First-principles data

According to r²SCAN, Ca3Ce2HfP6 (C2/m) has an electron mass (at 16° from the normal to the ab plane) of 2.1 m_e, an electron mass (along b) of 3.1 m_e and an electron mass (at 16° from a) of 3.8 m_e.
According to r2SCAN+rVV10, C10H12BrNO4 (P-1) has an electron mass (at 16° from [111]) of 5.2 m_e and an electron mass (along [1−1−1]) of 16 m_e.
At the r²SCAN level, GdBiCu2O2Se2 (P4mm) shows an electron mass (in the ab plane) of 0.17 m_e and an electron mass (along c) of 0.56 m_e.
According to r²SCAN, RbAu(SO4)2 (P-1) has an electron mass (at 16° from a) of 9.7 m_e and an electron mass (at 16° from c) of 25 m_e.
According to r2SCAN+rVV10, Fe2VSe3 (P21/m) has an electron mass (along b) of 4.1 m_e and an electron mass (along c) of 9.5 m_e.
At the r2SCAN+U level, Li2Ni3GaO8 (C2/m) shows an electron mass (at 13° from the normal to the bc plane) of 0.88 m_e, an electron mass (along b) of 0.99 m_e and an electron mass (at 13° from c) of 1.0 m_e.
According to r2SCAN+rVV10, C12H12CdN12 (P-1) has an electron mass (at 6° from a) of 2.3 m_e, an electron mass (at 6° from c) of 3.7 m_e and an electron mass (at 7° from the normal to the ac plane) of 13 m_e.
At the r²SCAN level, skinnerite (Cu3SbS3) shows an electron mass (along c) of 0.76 m_e, an electron mass (along b) of 0.84 m_e and an electron mass (along a) of 1.9 m_e.
According to r2SCAN+rVV10, C8H8BrClO (P21/c) has an electron mass (at 3° from the normal to the ab plane) of 2.0 m_e, an electron mass (along b) of 2.5 m_e and an electron mass (at 3° from a) of 4.4 m_e.
According to r2SCAN+rVV10, NaSn(C2O4)F·H2O (P-1) has an electron mass (at 13° from the normal to the ab plane) of 3.0 m_e, an electron mass (at 25° from a) of 6.6 m_e and an electron mass (at 17° from b) of 14 m_e.
At the r²SCAN level, potassium pentazolate (Pnma) shows an electron mass (along a) of 8.5 m_e, an electron mass (along b) of 13 m_e and an electron mass (along c) of 16 m_e.
According to r²SCAN, NaAlSi3O8 (P-1) has an electron mass (at 11° from [01−1]) of 0.49 m_e, an electron mass (at 13° from [011]) of 0.50 m_e and an electron mass (at 11° from the normal to the bc plane) of 0.51 m_e.